* free-standing (111) slab of polar orthorhombic (Pca21) HfO2 with 5 cation layers, polar axis [001], coverage of 3 H2O per 45 Å² on each face, with 1 H⁺ per 45 Å² shifted from the positive face to the negative face: one-shot HSE06 on r2SCAN+rVV10 orbitals and geometries (remark: not checked against measurements; sensitive to the arrangement of H; the k-mesh can miss a band edge) χ (bulk CBM, P⁺ surface) 1.57 eV, EA (bulk band edge, negative polar face) 0.60 eV
* a shorted capacitor of tetragonal (P4mm) PbTiO3 (001) between SrO-ended SrRuO3(001) electrodes, 17 cation planes thick, ending in TiO2, cubic perovskite SrRuO3 strained to fit the film, abrupt single-domain model, with Zr in place of all the outermost cations at its top interface: LDA on r2SCAN+rVV10 geometries (remark: not checked against measurements) energy difference between the two polarisation directions (upward minus downward) 0.43 J/m²
* one Y atom on a freestanding ML h-BN membrane with a single N-site vacancy (V_N): rev-vdW-DF2 on r2SCAN+rVV10 geometries (remark: the same calculation in r2SCAN+rVV10 missed its lab check; a lower path may be missing) relative energy of the permeation transition state (reference: isolated atom) 0.93 eV, ETS for penetration vs. adatom on the pristine sheet 1.50 eV
* A-type La2O3, Ru-for-La substitution (RuLa): hybrid DFT (HSE06) (remark: a further charge may be stable) lower end of the stable charge-state range -3 e
* Heusler ScCu2In (Fm-3m, #225), orientation-averaged, single crystal, diffuse surface scattering (p = 0): r2SCAN + spin-orbit coupling + a Boltzmann size-effect model (remark: not checked against measurements; its bulk resistivity comes from a calculation that missed its lab check) electrical resistivity at T = 295 K for a square cross-section interconnect line with 5 nm width 41.9 uOhm cm, electrical resistivity at T = 295 K for a square cross-section interconnect line with 10 nm width 27.8 uOhm cm, electrical resistivity at T = 295 K for a square cross-section interconnect line with 20 nm width 20.7 uOhm cm, electrical resistivity at T = 295 K for a square cross-section interconnect line with 50 nm width 16.6 uOhm cm
* gaseous HfH4, name: hafnium tetrahydride: ωB97M-V//ωB97X-D3(BJ) H(1s) character of the hole left by vertical ionisation 68 %, Hf(5d) character of the hole left by vertical ionisation 27 %, proportion of the orbital vacated on vertical ionisation lying outside the occupied shells of the free atoms 5 %, root-mean-square radius of the orbital emptied on vertical ionisation 1.9 Å
* gas-phase reaction CoCp2 + Si(NH2)4 → Co(NHSi(NH2)3)Cp + CpH, second reactant: a molecular model of an amino group; surface modeled: silicon nitride: PBE0-D3(BJ)//ωB97X-D3(BJ) (remark: not checked against measurements; the new group bends back onto the metal, which a surface may not allow; a ground state's spin is unsure) enthalpy of reaction at 298 K 71.3 kJ/mol
* hydroxylated MgO(111) surface with 13.1 bridging OH groups per nm², Mg atom (in C5H5Mg; bonded to 5 C, and to 3 O of the surface) of the adsorbed product of the step O-H* + MgCp2 → O-Mg(C5H5)* + CpH, θ = 1.09 nm⁻²: r2SCAN ΔSCF on r2SCAN+rVV10 geometries (remark: its lab check passed, but had no case like this; the product may have lower forms) magnesium 2p3/2 core-electron binding energy shift (ΔCEBE) from the same level in the substrate 1.20 eV, Mg 2p3/2 core-level shift excluding final-state screening, relative to the same line of the substrate 1.05 eV, final-state term of ΔEB(Mg 2p3/2) relative to the substrate peak 0.15 eV
* (100)-oriented Si0.5Ge0.5 with a bare surface (tilted dimers, p(2×2) superstructure), Cl atom (bonded to Si of the surface) of reacted HCl (split into Cl (on Si) and H (on Ge)), θ = 0.82 nm⁻²: r2SCAN ΔSCF on r2SCAN+rVV10 geometries (remark: one random arrangement of the alloy; other products may be lower) Cl 2p3/2 core ionization energy (relative to the vacuum level of the surface with no adsorbate, calibrated using one experimental peak) 203.89 eV
* non-crystalline Ga2O3, Ga atom (neighbours O at 1.88, 1.88, 1.96 and 2.34 Å; H at 1.55 Å; nearest metal Ga at 2.99 Å; 1.55 Å from the defect) at an O vacancy holding one H (charge 0; as H on metal; the missing O was bonded to 3 Ga; nearest metals Ga at 1.7 Å, Ga at 1.9 Å, Ga at 2.5 Å, Ga at 3.3 Å and Ga at 3.3 Å): LAK on r2SCAN geometries (remark: a learned potential made the glass; this form is never the stable one in HSE06) s-projected atomic spin population (PAW sphere) 0.017 electrons, np↑ − np↓ within the atomic PAW sphere 0.017 electrons, d-orbital spin population in the atom's PAW sphere 0.007 electrons
* β-Si3N4(0001) with 6.0 Si-H and 6.0 NH per nm², band of the antisymmetric Si-N stretch of NH bonded to two Si (mixed with the bend of SiH bonded to three N; bend of NH bonded to two Si; 9 modes per cell), cell covering 1.5 square nanometres: rev-vdW-DF2 (remark: not checked against measurements) infrared intensity per cell for polarization perpendicular to the surface 13 km/mol
* CH2C(C)CHCHC(ads) → CHCHC(ads) + CH2CC(ads) on ScSi(010) (Sc/Si termination, cell axes c < a < b): optB88-vdW//rev-vdW-DF2 (remark: not checked against measurements) ΔE of reaction with adsorbates at infinite separation 0.30 eV
* SiCl2 adsorbed on Si-terminated hexagonal MoSi2(10-11): optB88-vdW//rev-vdW-DF2 (remark: the same calculation in rev-vdW-DF2 missed its lab check; some starts fell apart, so it may be short-lived) energy of adsorption (negative = exothermic) -2.37 eV, formation energy E_f with respect to gaseous HCl, SiH4 and H2 -2.63 eV
* amorphous InGaZnO4 with a low mass density of 4.75 g cm⁻³, O atom (bonded to 3 Ga; 3.96 Å from the defect) at interstitial H (charge -1; as H on metal; nearest metals Ga at 1.5 Å, Ga at 3.2 Å and In at 4.0 Å): HSE06 on r2SCAN geometries (remark: such values missed their lab check; a learned potential made the glass; usually not the lowest form at this charge) oxygen-17 quadrupolar coupling C_Q 5.27 MHz
* H2O on Al-terminated Al3Ti(110): RPBE//rev-vdW-DF2 (remark: the same calculation in rev-vdW-DF2 missed its lab check) energy of adsorption (negative = exothermic) -0.22 eV
* dehydrated amorphous SiO2 with 1.4 free OH groups per nm² and strained, exposed Si atoms, reaction O-H* + Ru(tmm)(CO)3 → O-Ru(CO)3(tmm·H)* (Ru(tmm)(CO)3 = tricarbonyl(trimethylenemethane)ruthenium) at a full inhibitor layer of aniline (bound by aniline → C6H6N* + H*; 1.4 per nm²), less one molecule per cell,, cell footprint 1.45 nm²: optB88-vdW//r2SCAN+rVV10 (remark: not checked against measurements; one patch of a glass that a learned potential made; the slab has a lower form) energy of the transition state with respect to the separated reactants 0.21 eV, barrier height measured from the adsorbed state 1.05 eV, change in transition-state energy due to the inhibitor (inhibited − uninhibited, most favorable site on each) 0.26 eV, ΔE_rxn (separated reactants → adsorbed products) -1.10 eV
* amorphous mixed oxide of indium, gallium and zinc in the atomic proportions 1:3:2, O atom (bonded to 1 In, 1 Ga and 2 Zn; 3.50 Å from the defect) at an O vacancy holding one H (charge -1; as H on metal; the missing O was bonded to 1 Ga and 3 Zn; nearest metals Ga at 1.6 Å, Zn at 1.6 Å, Ga at 2.0 Å, Ga at 3.2 Å and Ga at 3.3 Å): HSE06 on r2SCAN geometries (remark: such values missed their lab check; a learned potential made the glass; it may ionize in a larger cell; metals trap two of the electrons, and in HSE06 such forms are almost never as stable as charge +1) oxygen-17 quadrupolar coupling C_Q -1.36 MHz
* AlN, diffusion of interstitial S, path: the lowest for long-range travel, charge 0: DFT (r2SCAN) (remark: not checked against measurements) diffusion energy barrier 1.34 eV, migration volume (positive if pressure raises the barrier) 0.7 Å³, strain derivative of the migration barrier for biaxial strain in the (001) plane (tensile positive) -54 meV/%, lowest (signed) strain coefficient of the migration energy among orientations, under uniaxial tension along [100] -65 meV/%, highest change in migration barrier per unit tensile strain over all orientations, uniaxial stress along [100] 72 meV/%
* a 6-atom Rh cluster on Ru(0001), unreacted with the surface: DFT (PBEsol) (remark: the same calculation in r2SCAN+rVV10 missed its lab check) energy of the heaped or upright form less the flat-lying form 1.66 eV
* non-crystalline In2O3, O atom (bonded to 3 In; 2.28 Å from the defect) at an O vacancy holding two H (charge +2; as one H on metal and a hydroxyl; the missing O was bonded to 4 In; nearest metals In at 1.9 Å, In at 2.2 Å, In at 2.3 Å, In at 2.5 Å and In at 3.7 Å): DFT (r2SCAN) (remark: such values missed their lab check; a learned potential made the glass) oxygen-17 quadrupolar coupling C_Q 3.26 MHz, asymmetry ηQ of the quadrupole coupling tensor 0.13
* cubic Al (Fm-3m, #225), Cu substituting for Al at the unstable stacking fault for 1/6[11-2] slip on (111): DFT (r2SCAN) shortest interatomic distance from Cu at the site adjacent to the fault plane (closest site) 2.688 Å, nearest-neighbor distance of Cu far from the fault 2.778 Å, V_rel (far from the fault) -5.3 Å³
* CCCC* + C2* formation from open-chain C6* on the Mo(321) slab, chain-C6: a chain of bare carbon atoms: rev-vdW-DF2 (remark: further bonds break past the saddle) breaking C–C bond length in the transition state 2.00 Å, absolute value of the transition-state imaginary frequency, frozen slab 337 cm⁻¹, net atomic Bader charges summed over the adsorbate in the transition state -3.72 e, zero-point vibrational energy correction to the forward reaction barrier -0.05 eV
* Si at the fcc Ir Σ9 (114)[1-10] symmetric tilt GB, solute swapped for an Ir atom 3.0 Å from the plane of the boundary, one per 1.25 nm² of boundary area: DFT (r2SCAN) (remark: this method missed its lab check) energy of the segregated solute minus that of the solute on a substitutional site in bulk Ir -0.67 eV
* AlP (F-43m), slip by 1/6[11-2] on (111), in the glide set, beside an intrinsic fault, as in twinning: DFT (r2SCAN) slip vector magnitude 2.236 Å
* gaseous P(tBu)Cl2, name: (tert-butyl)dichlorophosphine: ωB97M-V without VV10//ωB97X-D3(BJ) magnitude of the dipole moment 2.47 D
* gas-phase reaction Zr(NHEt)(NMe2)3 → ZrH(NMe2)3 + HN=CHMe: r2SCAN-D4//PBE0-D3(BJ) (remark: not checked against measurements; the saddle lies below the separated products) enthalpy of activation at 298 K (one step) 155.0 kJ/mol
* amorphous In-Ga-Zn oxide (In:Ga:Zn = 4:2:3), Zn atom (bonded to 4 O at 1.94 to 2.14 Å), defect-free, quenched sample 4: DFT (r2SCAN) (remark: such values missed their lab check; a learned potential made the glass) ⁶⁷Zn quadrupolar coupling constant C_Q 24.5 MHz, asymmetry ηQ of the quadrupole coupling tensor 0.84
* antipolar orthorhombic (Pbca) ZrO2 with Y on 6.25% of the cation sites and Nb on 6.25% of the cation sites, clamped to the polar phase's (001) plane at -2% biaxial strain, in its own lowest orientation, one quasi-random Zr28Y2Nb2O64 cell: HSE06 on r2SCAN+rVV10 geometries (remark: not checked against measurements) HOMO offset relative to the polar Pca2_1 film, with levels aligned at the anions -0.14 eV, CBM position referenced to the CBM of the polar Pca21 film, using anion alignment -0.16 eV
* polar orthorhombic (Pca21) ZrO2 with Al on 6.25% of the cation sites and compensating vacancies on 1.56% of the O sites, (111) film at +2% biaxial strain, one quasi-random Zr30Al2O63 cell, uniform polarization reversal through the tetragonal structure: r2SCAN+rVV10 (remark: not checked against measurements; the polar phase is strongly distorted; the tetragonal structure is distorted; the reversed state isn't stable) energy barrier to attain the tetragonal phase 20.1 meV per formula unit
* substitutional Ge on the Si site 0.6 Å below the Ni-terminated δ-Ni2Si(100) surface, lattice parameters b < a < c: r2SCAN+rVV10 on rescaled rev-vdW-DF2 geometries (remark: the same calculation in rev-vdW-DF2 missed its lab check on pure metals) seg. energy (ref. like site at depth 3.5 Å, negative favors this site) -0.56 eV
* zinc- and molybdenum-codoped wurtzite GaN, with 6.25% and 2.08% of cation sites occupied, respectively, cell relaxed to zero stress, single Ga44Zn3MoN48 SQS, lowest-energy polarization inversion path found with no imposed uniformity, 48 f.u.: DFT (PBEsol) (remark: not checked against measurements) ferroelectric switching barrier 103.4 meV per formula unit
* amorphous mixed oxide of indium, gallium and zinc in the atomic proportions 2:2:1, 12 O atoms (those within 4 Å of the defect) at interstitial H (charge -1; as H on metal; nearest metals Ga at 1.5 Å, Ga at 2.5 Å, In at 2.6 Å, In at 3.0 Å and In at 3.1 Å): DFT (r2SCAN) (remark: not checked against measurements; a learned potential made the glass; usually not the lowest form at this charge; includes a lasting rearrangement of the glass; without the cell's charged background, about 0.2 eV higher per unit of positive charge) site-averaged initial-state O 1s CLBE shift relative to the same sites without the defect -0.11 eV